Calculated properties

At the PBEsol on r2SCAN+rVV10 geometries level, a free-standing (10-10) film of 6 cation layers cut from wurtzite (P63mc) ZnO (2×1 cell, bare, doped with 1 In for Zn and 1 N for O per 34 Å² cell, dopants in the outermost cation layer) (remark: the same calculation in r2SCAN+rVV10 missed its lab check) shows an In segregation energy relative to the film center, negative when favorable of -0.484 eV per In.
At the DFT-HSE06 level, interstitially incorporated C close to where the SiO2 film meets the 4H-SiC(1-100) substrate (1.1 Å into the amorphous SiO2 from interface 1, bonded to 1 C + 1 O at charge +2, bonded to 1 O at charge -2) (remark: one site in one model; includes a wider rearrangement of the stack; its rebonding leaves an atom further out short of a bond; this method missed its lab check) shows a 0/-1 CTL referenced to the VBM of amorphous SiO2 of 4.95 eV and a separation between the amorphous SiO2 conduction-band edge and the 0/-1 trap level, EC − Et of 2.52 eV.
At the PBE0-D3(BJ)//ωB97X-D3(BJ) level, the gas-phase oxidative addition Cu(hfac) + CH3CH2I → Cu(C2H5)(hfac)I (hfac: hexafluoroacetylacetonate) (remark: the same calculation in ωB97M-V missed its lab check on activation energies; backside and radical paths weren't searched) shows an enthalpy of activation at 298 K (singlet pathway, from separated reactants) of -48.0 kJ/mol.
According to collision-limit rate theory on CCSD(T)//ωB97X-D3(BJ), the vapor-phase ligand metathesis of NiCl2 with In(CH3)3 giving Ni(CH3)Cl and In(CH3)2Cl (remark: not checked against measurements; no saddle was found, and the real rate may be far lower; the pair may be trapped as a complex) has an upper-bound log₁₀[k∞(100 °C)/(cm³ molec⁻¹ s⁻¹)] of -9.6, an upper-bound log₁₀[k∞(200 °C)/(cm³ molec⁻¹ s⁻¹)] of -9.6, an upper-bound log₁₀[k∞(300 °C)/(cm³ molec⁻¹ s⁻¹)] of -9.5 and an upper-bound log₁₀[k∞(400 °C)/(cm³ molec⁻¹ s⁻¹)] of -9.5.